Relaxed structures from a DFT study of an ordered monolayer of the alcohol C10H5F17O (R-OH → RO* + H*, R = 1H,1H,2H,2H-perfluorodecyl, H* on a surface anion) on bare β-Ga2O3(010)

They can include metastable forms, forms that only their symmetry keeps from distorting, and reference structures, such as a clean host or a free molecule. Many lattices were held, and may come from another functional. Learned potentials proposed many of the starting structures, and made any amorphous part.

A slab (20 C, 34 F, 24 Ga, 10 H and 38 O atoms), relaxed in rev-vdW-DF2 with the first 20 atoms held:
126
Lattice="2.8843 11.8541 0 -5.7975 0 0 0 0 42" pbc="T T F"
O -4.342 0.069 1.014
O -4.298 3.641 1.036
O -1.664 3.983 1
O -1.263 7.878 1
O 1.372 8.219 1.035
O 1.416 11.791 1.014
Ga -4.383 1.8 1.404
Ga -0.049 4.481 1.366
Ga -2.877 7.38 1.366
Ga 1.456 10.06 1.404
Ga -1.458 0.983 2.488
Ga -2.792 4.064 2.471
Ga -0.135 7.796 2.471
Ga -1.469 10.877 2.488
O 0.099 5.854 2.574
O -3.025 6.006 2.574
O 0.068 2.008 2.723
O -2.979 2.07 2.684
O 0.053 9.79 2.684
O -2.995 9.852 2.723
O -1.624 4.065 4.099
O -1.321 7.785 4.067
O 1.312 7.986 4.129
O -1.432 11.847 4.148
O -1.487 0.038 4.158
O -4.243 3.87 4.173
Ga -0.002 4.921 4.216
Ga -2.94 6.934 4.196
Ga -4.492 1.896 4.29
Ga 1.566 9.981 4.3
Ga -0.124 7.866 5.546
Ga -2.796 4.003 5.629
Ga -1.494 1.001 5.74
O -3.044 2.065 5.733
O -2.988 5.912 5.718
O 0.069 5.952 5.74
O 0.11 9.784 5.669
Ga -1.409 10.855 5.714
O 0.104 1.933 5.83
O -3.014 9.947 5.804
O -1.345 7.842 7.122
O -1.561 4.078 7.164
O 1.446 8.007 7.176
O -4.285 3.898 7.317
Ga -2.886 6.882 7.281
O -1.376 11.847 7.321
O 1.351 11.826 7.32
Ga -4.561 1.911 7.406
Ga 0.023 4.996 7.354
Ga 1.817 9.954 7.506
Ga -0.017 7.804 8.425
O -3.162 2.174 8.712
Ga -2.663 3.988 8.675
O 0.203 9.564 8.775
Ga -1.226 10.757 8.841
Ga -1.815 0.947 8.874
O -3.083 5.896 8.888
O 0.173 6.063 8.9
O -0.131 1.764 8.978
O -2.844 9.995 9.01
H -4.102 5.97 9.082
H -0.289 2.603 9.515
O -1.401 3.823 10.062
O -0.023 11.779 10.093
H 1.354 10.305 10.69
H -1.419 5.733 10.894
C 0.62 10.989 11.14
C -1.412 4.672 11.199
H -1.086 9.626 11.241
H -3.555 4.388 11.504
H -0.483 4.501 11.773
H 1.13 11.701 11.804
C -0.449 10.226 11.916
F -2.246 2.063 12.099
C -2.628 4.429 12.106
F 0.937 8.301 12.215
H -1.102 10.917 12.473
H -2.737 5.262 12.82
F -4.738 2.367 12.88
C -2.504 3.154 12.912
C 0.205 9.27 12.892
F -1.675 7.833 12.957
F 1.093 9.953 13.695
C -3.772 2.804 13.753
F -1.438 3.258 13.781
C -0.82 8.515 13.793
F 0.178 6.378 14.13
F -2.874 0.667 14.344
F -4.214 3.954 14.352
F -1.55 9.449 14.476
F -5.531 0.405 14.591
C -0.215 7.496 14.818
C -3.562 1.727 14.874
F -2.418 6.764 15.382
F 0.872 8.057 15.415
C -4.889 1.186 15.515
F 0.123 2.255 15.82
F -2.813 2.29 15.861
C -1.209 7.06 15.948
F -1.066 4.688 16.059
F 2.335 10.536 16.446
F -0.848 11.246 16.604
C -4.68 0.349 16.833
C -0.722 5.804 16.76
F -1.366 8.106 16.807
F 0.637 5.847 16.885
C 2.693 11.499 17.345
F -1.183 0.584 17.412
F -4.235 1.193 17.807
F -2.672 6.023 18.122
C -1.345 5.705 18.195
F -2.153 3.461 18.272
F 1.091 9.168 18.388
F 0.028 3.772 18.561
F -2.003 9.886 18.721
C -1.214 4.276 18.829
C -2.989 10.828 18.755
F -0.719 6.608 19.006
C 1.504 10.121 19.254
F 0.514 11.024 19.427
F -2.675 11.772 19.689
C -1.416 4.233 20.377
F 1.767 9.534 20.443
F -2.566 4.86 20.719
F -1.49 2.942 20.769
F -0.385 4.819 21.02

A slab (20 C, 34 F, 24 Ga, 10 H and 38 O atoms), relaxed in rev-vdW-DF2 with the first 20 atoms held:
126
Lattice="2.8843 11.8541 0 -5.7975 0 0 0 0 42" pbc="T T F"
O -4.342 0.069 1.014
O -4.298 3.641 1.036
O -1.664 3.983 1
O -1.263 7.878 1
O 1.372 8.219 1.035
O 1.416 11.791 1.014
Ga -4.383 1.8 1.404
Ga -0.049 4.481 1.366
Ga -2.877 7.38 1.366
Ga 1.456 10.06 1.404
Ga -1.458 0.983 2.488
Ga -2.792 4.064 2.471
Ga -0.135 7.796 2.471
Ga -1.469 10.877 2.488
O 0.099 5.854 2.574
O -3.025 6.006 2.574
O 0.068 2.008 2.723
O -2.979 2.07 2.684
O 0.053 9.79 2.684
O -2.995 9.852 2.723
O -1.628 4.066 4.102
O -1.323 7.787 4.066
O 1.311 7.986 4.131
O -1.432 11.846 4.149
O -1.486 0.035 4.156
O -4.245 3.87 4.174
Ga -0.004 4.921 4.215
Ga -2.941 6.934 4.197
Ga -4.49 1.896 4.288
Ga 1.569 9.978 4.303
Ga -0.128 7.867 5.546
Ga -2.8 4.004 5.636
Ga -1.493 0.998 5.735
O -3.042 2.062 5.73
O -2.987 5.916 5.722
O 0.069 5.957 5.736
O 0.113 9.782 5.672
Ga -1.405 10.856 5.717
O 0.106 1.929 5.827
O -3.009 9.944 5.807
O -1.341 7.845 7.13
O -1.562 4.083 7.168
O 1.454 8.009 7.188
O -4.281 3.9 7.304
Ga 0.026 4.995 7.345
Ga -2.88 6.879 7.289
O -1.367 11.844 7.327
O 1.356 11.818 7.312
Ga -4.555 1.911 7.399
Ga 1.832 9.951 7.515
Ga -0.01 7.803 8.431
O -3.153 2.182 8.694
Ga -2.655 3.992 8.689
O 0.218 9.559 8.808
Ga -1.81 0.955 8.851
O -3.082 5.89 8.898
O 0.176 6.057 8.892
Ga -1.21 10.756 8.852
O -0.124 1.763 8.969
O -2.833 10.004 9.021
H -4.102 5.962 9.086
H -0.291 2.608 9.496
O -1.393 3.795 10.067
O -0.014 11.802 10.087
H 1.468 10.452 10.717
C -1.277 4.633 11.211
H -0.294 5.139 11.197
H -2.044 5.427 11.206
C 0.676 11.081 11.151
H -0.858 9.537 11.287
H 1.121 11.849 11.805
F -3.289 2.521 11.859
C -0.315 10.237 11.945
H -0.688 2.94 12.418
F 1.305 8.529 12.374
C -1.357 3.812 12.499
H -1.056 10.87 12.46
C -2.749 3.326 12.849
F -3.616 4.397 12.996
C 0.429 9.418 12.981
F -1.318 7.815 13.105
H -1.003 4.424 13.344
F -4.572 1.033 13.735
F 1.187 10.254 13.775
C -0.503 8.578 13.905
F -1.88 1.453 13.999
C -2.749 2.505 14.18
F 0.596 6.482 14.24
F -1.291 9.45 14.607
C -4.11 1.916 14.679
F -5.005 2.938 14.794
C 0.231 7.619 14.913
F -2.256 3.321 15.16
F 1.356 8.227 15.382
F -2.911 11.494 15.638
F -1.896 6.871 15.682
F -3.114 0.157 15.941
C -4.023 1.169 16.065
C -0.653 7.208 16.139
F -0.373 4.849 16.279
C -5.378 0.548 16.565
F -0.509 1.544 16.668
F -3.588 2.055 17.005
C -0.081 5.997 16.956
F -0.757 8.279 16.978
F 1.275 6.117 17.051
F 1.528 10.25 17.475
F -1.455 10.71 17.9
C -2.402 11.69 17.965
C -0.673 5.889 18.407
F -2.001 6.203 18.372
F -1.466 3.642 18.465
C 2.053 11.041 18.454
F -1.715 0.185 18.747
F 0.718 3.967 18.74
F -4.909 0.756 18.901
C -0.527 4.457 19.025
F -0.029 6.787 19.209
F -2.902 9.02 19.454
C 2.191 10.14 19.728
F 0.95 9.778 20.127
C -0.714 4.392 20.574
F -3.002 10.806 20.735
F -0.772 3.094 20.948
F -1.866 5.003 20.935
F 0.318 4.979 21.215

A slab (20 C, 34 F, 24 Ga, 10 H and 38 O atoms), relaxed in rev-vdW-DF2 with the first 20 atoms held:
126
Lattice="2.8843 11.8541 0 -5.7975 0 0 0 0 42" pbc="T T F"
O -4.342 0.069 1.014
O -4.298 3.641 1.036
O -1.664 3.983 1
O -1.263 7.878 1
O 1.372 8.219 1.035
O 1.416 11.791 1.014
Ga -4.383 1.8 1.404
Ga -0.049 4.481 1.366
Ga -2.877 7.38 1.366
Ga 1.456 10.06 1.404
Ga -1.458 0.983 2.488
Ga -2.792 4.064 2.471
Ga -0.135 7.796 2.471
Ga -1.469 10.877 2.488
O 0.099 5.854 2.574
O -3.025 6.006 2.574
O 0.068 2.008 2.723
O -2.979 2.07 2.684
O 0.053 9.79 2.684
O -2.995 9.852 2.723
O -1.628 4.06 4.103
O -1.322 7.789 4.063
O 1.314 7.989 4.128
O -1.432 11.848 4.148
O -1.486 0.041 4.16
O -4.245 3.867 4.175
Ga -0.005 4.916 4.213
Ga -2.94 6.934 4.194
Ga -4.491 1.896 4.291
Ga 1.569 9.984 4.302
Ga -0.123 7.869 5.54
Ga -2.799 4 5.64
Ga -1.49 0.999 5.746
O -3.042 2.06 5.739
O -2.986 5.91 5.713
O 0.067 5.953 5.732
O 0.112 9.789 5.667
Ga -1.405 10.862 5.719
O 0.109 1.929 5.834
O -3.011 9.956 5.805
O -1.345 7.851 7.112
O -1.563 4.075 7.175
O 1.451 8.009 7.163
O -4.279 3.896 7.306
Ga 0.025 4.988 7.339
Ga -2.883 6.883 7.272
O 1.363 11.83 7.331
O -1.366 11.85 7.332
Ga -4.549 1.916 7.407
Ga 1.829 9.954 7.51
Ga -0.013 7.801 8.408
O -3.159 2.184 8.725
Ga -2.653 3.997 8.703
O 0.221 9.557 8.776
Ga -1.206 10.752 8.848
Ga -1.814 0.957 8.88
O -3.094 5.899 8.87
O 0.17 6.06 8.878
O -0.134 1.782 8.989
O -2.821 9.979 9.005
H -4.115 5.969 9.061
H -0.264 2.609 9.542
O -1.441 3.87 10.125
O 0 11.762 10.099
H 1.491 10.382 10.653
H -2.224 5.574 11.044
H -0.463 5.396 11.139
C 0.699 10.984 11.122
C -1.414 4.836 11.173
H -0.752 9.359 11.19
H 1.141 11.715 11.815
C -0.287 10.093 11.869
F -2.375 2.032 12.068
F -3.844 3.697 12.094
H -1.089 10.687 12.335
F 1.381 8.464 12.394
C -1.525 4.193 12.555
C -2.68 3.226 12.691
H -0.611 3.631 12.795
F -1.287 7.687 12.993
C 0.439 9.318 12.953
H -1.633 4.991 13.307
F -3.674 0.65 13.77
C -0.507 8.448 13.833
F 1.121 10.182 13.784
F -5.26 2.129 14.189
C -3.021 2.928 14.186
F 0.628 6.371 14.155
C -3.991 1.749 14.516
F -1.331 9.295 14.524
F -3.55 4.075 14.719
F -1.845 2.654 14.83
C 0.21 7.48 14.843
F 1.298 8.103 15.374
F -1.932 6.669 15.502
F -2.74 11.566 15.526
C -3.931 1.308 16.03
C -0.714 7.017 16.019
F -2.864 0.471 16.173
F -0.44 4.649 16.156
C -5.22 0.563 16.517
F -0.39 1.495 16.738
F -3.743 2.404 16.819
C -0.163 5.797 16.842
F -0.874 8.069 16.87
F 1.189 5.915 16.973
F 1.615 10.408 17.436
F -1.302 10.555 17.606
C -2.145 11.6 17.841
F -2.127 6.004 18.19
C -0.797 5.706 18.278
F -1.564 3.455 18.362
C 2.324 11.017 18.432
F 0.601 3.818 18.732
F -4.464 0.571 18.772
C -0.662 4.296 18.941
F -1.302 0.183 18.952
F -0.186 6.628 19.078
F -2.777 8.801 19.059
C -3.273 9.952 19.561
F 1.321 9.69 20.119
C -0.923 4.271 20.482
F -2.436 10.411 20.517
F -2.099 4.874 20.773
F -0.981 2.983 20.886
F 0.069 4.889 21.155

A slab (20 C, 34 F, 24 Ga, 10 H and 38 O atoms), relaxed in rev-vdW-DF2 with the first 20 atoms held:
126
Lattice="2.8843 11.8541 0 -5.7975 0 0 0 0 42" pbc="T T F"
O -4.342 0.069 1.014
O -4.298 3.641 1.036
O -1.664 3.983 1
O -1.263 7.878 1
O 1.372 8.219 1.035
O 1.416 11.791 1.014
Ga -4.383 1.8 1.404
Ga -0.049 4.481 1.366
Ga -2.877 7.38 1.366
Ga 1.456 10.06 1.404
Ga -1.458 0.983 2.488
Ga -2.792 4.064 2.471
Ga -0.135 7.796 2.471
Ga -1.469 10.877 2.488
O 0.099 5.854 2.574
O -3.025 6.006 2.574
O 0.068 2.008 2.723
O -2.979 2.07 2.684
O 0.053 9.79 2.684
O -2.995 9.852 2.723
O -4.214 3.9 4.142
O -1.623 4.091 4.102
O -1.286 7.76 4.124
O -1.458 11.835 4.146
O -1.513 0.021 4.15
Ga -4.465 1.907 4.239
Ga 0.013 4.921 4.209
Ga -2.927 6.931 4.225
O 1.301 7.965 4.166
Ga 1.546 9.951 4.24
Ga -2.772 4.04 5.64
Ga -1.523 1.031 5.719
O 0.039 2.044 5.666
O -3.059 2.097 5.701
Ga -0.139 7.794 5.684
O 0.083 9.793 5.672
Ga -1.49 10.845 5.722
O 0.063 5.877 5.78
O -2.964 5.953 5.788
O -3.041 9.85 5.764
O -1.302 0.006 7.249
O -4.113 0.091 7.199
Ga -4.699 1.919 7.22
O -1.556 3.96 7.247
O -1.35 7.899 7.241
Ga 1.39 9.977 7.167
O -4.186 3.824 7.299
O 1.303 8.023 7.281
Ga 0.041 4.883 7.357
Ga -2.945 6.991 7.37
Ga -2.775 4.234 8.637
O 0.247 9.852 8.692
O 0.226 1.992 8.832
O 0.146 5.983 8.844
Ga -0.237 7.97 8.788
O -3.083 5.998 8.904
Ga -0.939 11.249 8.97
Ga -0.773 0.483 9.061
H 1.135 5.97 9.115
O -2.624 10.924 9.559
O -2.545 0.587 9.752
H -2.776 1.579 9.895
O -2.819 3.107 10.053
O -0.89 7.863 10.47
H -4.571 3.772 11.01
C -3.51 3.57 11.243
H 0.201 9.41 11.391
H -1.584 9.592 11.416
C -0.755 8.858 11.474
H -3.04 4.5 11.605
H -3.841 1.528 11.899
F -1.123 1.921 11.975
C -3.463 2.48 12.303
F 0.095 5.99 12.446
F 1.498 7.7 12.67
C -0.841 8.181 12.842
C -2.089 2.262 12.914
H -1.796 7.642 12.938
H -4.135 2.772 13.126
C 0.282 7.194 13.104
F 0.37 11.827 13.312
F -1.651 3.422 13.509
H -0.807 8.956 13.628
F -5.694 0.262 13.84
C -2.118 1.113 13.971
F -3.279 5.767 14.234
C 0.425 6.863 14.622
C -0.784 0.803 14.733
F 0.766 4.505 14.719
F -3.077 1.431 14.898
C -4.407 5.688 14.999
F -0.816 6.548 15.104
F -0.267 1.967 15.216
F 0.854 7.999 15.258
F 1.237 10.571 15.47
F -1.84 10.432 15.696
C 1.919 11.659 15.933
F -2.267 4.088 16.176
C -3.988 5.703 16.517
C -2.546 11.174 16.603
F -3.124 6.739 16.703
F -4.698 0.417 16.948
F -1.706 0.418 16.901
F -4.217 3.375 16.974
C -3.301 4.384 17.02
F 0.689 5.916 17.271
F -1.15 8.586 17.495
F 2.075 9.367 17.651
C -2.763 10.304 17.897
F -0.939 2.92 18.22
C -1.473 9.565 18.386
C -2.737 4.467 18.485
F -0.446 10.464 18.455
F -1.813 5.47 18.554
F -2.903 2.104 18.879
F 2.608 11.124 18.906
C -2.042 3.157 18.99
F -3.773 4.76 19.328
C -1.601 8.892 19.794
F -2.712 8.124 19.863
F -0.516 8.109 19.994
C -1.562 3.196 20.479
F -0.921 2.034 20.744
F -0.706 4.219 20.694
F -1.648 9.821 20.771
F -2.609 3.313 21.323

A slab (10 C, 17 F, 24 Ga, 5 H and 37 O atoms), relaxed in rev-vdW-DF2 with the first 20 atoms held:
93
Lattice="2.8843 11.8541 0 -5.7975 0 0 0 0 42" pbc="T T F"
O -4.342 0.069 1.014
O -4.298 3.641 1.036
O -1.664 3.983 1
O -1.263 7.878 1
O 1.372 8.219 1.035
O 1.416 11.791 1.014
Ga -4.383 1.8 1.404
Ga -0.049 4.481 1.366
Ga -2.877 7.38 1.366
Ga 1.456 10.06 1.404
Ga -1.458 0.983 2.488
Ga -2.792 4.064 2.471
Ga -0.135 7.796 2.471
Ga -1.469 10.877 2.488
O 0.099 5.854 2.574
O -3.025 6.006 2.574
O 0.068 2.008 2.723
O -2.979 2.07 2.684
O 0.053 9.79 2.684
O -2.995 9.852 2.723
O -1.483 0.005 4.133
O -1.623 4.102 4.089
O -1.33 7.777 4.098
O -1.411 11.833 4.142
O -4.238 3.901 4.158
Ga 0.005 4.954 4.224
Ga -2.955 6.918 4.239
O 1.288 7.963 4.163
Ga -4.494 1.898 4.272
Ga 1.576 9.939 4.266
Ga -2.792 4.032 5.599
Ga -0.213 7.85 5.641
Ga -1.517 1.032 5.673
O -3.072 2.074 5.684
O 0.181 9.749 5.73
O -2.919 9.849 5.714
Ga -1.341 10.837 5.702
O 0.071 1.958 5.76
O -2.981 5.965 5.824
O 0.054 5.954 5.773
O -1.562 3.892 7.119
O -4.291 0.017 7.233
O -4.345 3.817 7.247
O 1.275 11.793 7.18
Ga -4.582 1.901 7.332
O -1.31 7.914 7.287
Ga 1.887 9.971 7.308
Ga -0.055 4.942 7.359
Ga -2.88 6.893 7.484
O 1.421 8.1 7.501
Ga -2.862 4.029 8.501
Ga -0.024 7.626 8.7
Ga -1.791 0.819 8.837
O -3.058 2.186 8.791
O -2.834 5.78 8.926
O 0.095 5.839 8.903
O 0.025 1.314 9.031
O -3.156 10.185 9.001
Ga -1.92 11.505 9.019
O -0.161 11.477 9.79
H 0.079 10.507 9.962
O -0.203 8.786 10.113
H -1.08 6.381 10.647
H -2.235 8.742 10.628
C -1.256 8.498 11.074
F -2.005 4.392 11.267
F -4.673 4.495 11.497
F -3.627 6.941 11.496
C -1.225 7.031 11.526
F -3.306 2.175 11.925
H -1.08 9.172 11.929
F -0.286 2.366 12.182
C -2.5 6.564 12.195
H -0.387 6.842 12.215
F -1.91 11.832 12.312
C -2.527 5.002 12.387
C -3.933 4.353 12.637
F 2.125 9.753 12.619
F -1.742 0.321 13.006
C -3.882 2.818 12.985
C -5.271 2.135 13.253
F -1.695 4.716 13.433
C -5.205 0.578 13.476
F -2.637 7.113 13.463
F -4.548 5.02 13.659
C 2.1 10.221 13.887
C 2.11 11.785 13.888
F -3.113 2.646 14.099
F -0.021 2.692 14.371
F -4.298 0.302 14.454
F 0.956 9.796 14.471
F -2.644 9.729 14.571
F -1.108 0.35 15.139

A slab (10 C, 17 F, 24 Ga, 5 H and 37 O atoms), relaxed in rev-vdW-DF2 with the first 20 atoms held:
93
Lattice="2.8843 11.8541 0 -5.7975 0 0 0 0 42" pbc="T T F"
O -4.342 0.069 1.014
O -4.298 3.641 1.036
O -1.664 3.983 1
O -1.263 7.878 1
O 1.372 8.219 1.035
O 1.416 11.791 1.014
Ga -4.383 1.8 1.404
Ga -0.049 4.481 1.366
Ga -2.877 7.38 1.366
Ga 1.456 10.06 1.404
Ga -1.458 0.983 2.488
Ga -2.792 4.064 2.471
Ga -0.135 7.796 2.471
Ga -1.469 10.877 2.488
O 0.099 5.854 2.574
O -3.025 6.006 2.574
O 0.068 2.008 2.723
O -2.979 2.07 2.684
O 0.053 9.79 2.684
O -2.995 9.852 2.723
O -1.488 0.004 4.13
O -1.618 4.102 4.087
O -1.323 7.776 4.1
O -1.418 11.833 4.143
O -4.239 3.902 4.158
Ga 0.006 4.96 4.23
Ga -2.951 6.923 4.232
O 1.29 7.963 4.163
Ga -4.501 1.897 4.276
Ga 1.571 9.94 4.264
Ga -2.792 4.029 5.59
Ga -0.203 7.852 5.647
Ga -1.53 1.028 5.672
O -3.08 2.076 5.685
O -2.929 9.846 5.715
O 0.174 9.755 5.726
Ga -1.352 10.836 5.704
O 0.06 1.951 5.761
O -2.981 5.962 5.808
O 0.051 5.953 5.786
O -1.576 3.896 7.12
O -4.304 0.011 7.239
O 1.264 11.791 7.182
Ga -4.609 1.893 7.345
O -4.376 3.807 7.253
O -1.321 7.927 7.285
Ga 1.874 9.968 7.307
Ga -0.068 4.946 7.378
Ga -2.89 6.903 7.455
O 1.393 8.092 7.474
Ga -2.884 4.027 8.488
Ga -0.044 7.627 8.697
Ga -1.812 0.821 8.836
O -3.076 2.187 8.791
O -2.947 5.783 8.883
O -0.016 5.841 8.936
O 0.008 1.298 9.036
O -3.165 10.154 9.001
Ga -1.938 11.482 9.025
O -0.174 11.479 9.788
H 0.071 10.51 9.961
O -0.203 8.823 10.087
H -1.523 6.609 10.481
H -2.659 7.882 10.971
F -2.226 4.525 11.254
C -1.747 7.344 11.274
C -0.569 8.315 11.395
F -4.064 5.785 11.501
F -3.349 2.347 11.931
F 0.549 3.497 11.896
H 0.299 7.816 11.857
H -0.839 9.189 12.01
C -2.96 5.297 12.138
F -4.837 0.268 12.189
F 2.197 10 12.441
F -0.936 1.368 12.522
C -2.057 6.522 12.512
C -4.224 3.07 12.691
C 0.183 0.883 13.135
F -0.907 6.033 13.097
F 0.471 11.111 13.221
C -3.455 4.329 13.265
F -2.712 7.262 13.481
C 1.659 10.561 13.552
C -4.824 2.093 13.765
F -2.38 3.876 13.975
F -4.28 5.015 14.103
C 2.626 11.635 14.158
F -3.805 1.593 14.526
F 1.446 9.597 14.469
F 0.117 2.78 14.568
F -2.069 10.975 14.613
F -0.899 0.36 15.212

A slab (10 C, 17 F, 24 Ga, 5 H and 37 O atoms), relaxed in rev-vdW-DF2 with the first 20 atoms held:
93
Lattice="2.8843 11.8541 0 -5.7975 0 0 0 0 42" pbc="T T F"
O -4.342 0.069 1.014
O -4.298 3.641 1.036
O -1.664 3.983 1
O -1.263 7.878 1
O 1.372 8.219 1.035
O 1.416 11.791 1.014
Ga -4.383 1.8 1.404
Ga -0.049 4.481 1.366
Ga -2.877 7.38 1.366
Ga 1.456 10.06 1.404
Ga -1.458 0.983 2.488
Ga -2.792 4.064 2.471
Ga -0.135 7.796 2.471
Ga -1.469 10.877 2.488
O 0.099 5.854 2.574
O -3.025 6.006 2.574
O 0.068 2.008 2.723
O -2.979 2.07 2.684
O 0.053 9.79 2.684
O -2.995 9.852 2.723
O -1.599 4.085 4.074
O -1.323 7.777 4.074
O 1.309 7.983 4.144
O -1.492 0.022 4.151
O -4.239 3.877 4.154
Ga 0.019 4.941 4.215
Ga -2.944 6.934 4.199
O -1.438 11.839 4.154
Ga -4.5 1.884 4.315
Ga 1.568 9.975 4.316
Ga -2.784 3.989 5.551
Ga -0.137 7.879 5.56
Ga -1.519 0.981 5.733
O -3.024 2.086 5.687
O -3.001 5.906 5.728
O 0.057 5.968 5.744
O 0.093 9.777 5.673
Ga -1.418 10.865 5.734
O 0.085 1.905 5.834
O -3.017 9.936 5.829
O -4.413 3.867 7.243
O -1.611 4.116 7.172
O -1.328 7.811 7.169
O 1.446 8.01 7.23
O -4.25 0.002 7.336
Ga -2.893 6.892 7.291
O 1.32 11.809 7.321
Ga -0.04 5.043 7.361
Ga -4.766 1.862 7.545
Ga 1.863 9.969 7.57
Ga -2.943 4.01 8.44
Ga -0.013 7.84 8.489
O -3.141 2.24 8.735
Ga -1.733 1.02 8.846
O -3.12 5.833 8.902
O 0.164 6.063 8.933
O 0.263 9.593 8.858
Ga -1.17 10.782 8.883
O -0.142 1.844 9.016
O -2.76 9.955 9.022
H -4.157 5.947 9.112
O -2.923 0.032 10.087
H -4.515 1.267 10.663
F -4.23 3.588 10.883
C -3.611 0.819 11.106
H -1.871 2.17 11.055
F -1.804 4.658 11.26
F -1.965 7.228 11.589
C -2.716 1.912 11.718
H -3.897 0.102 11.887
C -3.494 3.187 11.991
F 1.355 5.897 11.967
F 1.716 8.666 11.955
C -2.588 4.401 12.36
F 2.374 11.388 12.38
H -2.272 1.594 12.671
C -3.371 5.694 12.795
C -2.551 7.029 12.803
F -1.524 9.683 12.873
F -4.411 2.987 13.004
C -3.453 8.291 13.106
F -1.757 4.047 13.388
C -2.641 9.515 13.644
C 2.345 10.859 13.636
F -1.57 6.925 13.75
F 1.401 7.974 14.039
F 1.043 10.629 13.978
F -3.83 5.459 14.06
F -0.584 1.267 14.365
F -4.446 0.226 14.478
C 0.013 0.082 14.63
F -2.252 9.255 14.927
F 2.631 11.6 15.906
